Compound	Space group	System	Method	Result
Zr₅CuPb₃	P6₃/mcm, No. 193	Ni-for-Cu substitution (NiCu), 1 in 4	PBE	length of lattice vector a 8.782 Å; unit-cell parameter c 5.956 Å; average distance from the impurity site to the 8 nearest atoms 2.727 Å; relative change in volume per atom -0.042 %
ZnV2O6	C2	Mo substituting for V, 1 in 8	PBE	length of lattice vector a 10.32 Å; b 3.690 Å; unit-cell parameter c 6.874 Å; average distance from the impurity site to the 2 nearest atoms 1.756 Å; relative change in volume per atom 1.593 %
Al₈As₇Sb	C2, No. 5	Sn-for-Al substitution (SnAl) (site 2 of 4), 1 in 16	r²SCAN	length of lattice vector a 12.94 Å; b 5.776 Å; unit-cell parameter c 11.52 Å; average distance from the impurity site to the 4 nearest atoms 2.712 Å; relative change in volume per atom 1.633 %
SnSi₄C₅	R3m, No. 160	N-for-C substitution (NC) (site 4 of 5), 1 in 15	PBEsol	length of lattice vector a 3.171 Å; unit-cell parameter c 39.02 Å; average distance from the impurity site to the 4 nearest atoms 1.936 Å; relative change in volume per atom -0.630 %